Calculated properties

RPBE on r²SCAN geometries run on AlRu (Pm3̄m, No. 221), vacancy-mediated migration of Bi, replacing ruthenium, with a ruthenium-site vacancy as its partner (remark: not checked against measurements; an upper bound; activation energies built on it missed their lab check) finished: Em (3D) = 2.29 eV, energy of the highest solute–vacancy exchange transition state above the lowest-energy solute–vacancy pair = 1.64 eV